Calculated properties

Calculations on LuIn$_2$ [P6/mmm, no. 191] with r²SCAN yield a magnetic moment of 0.00 μB/atom.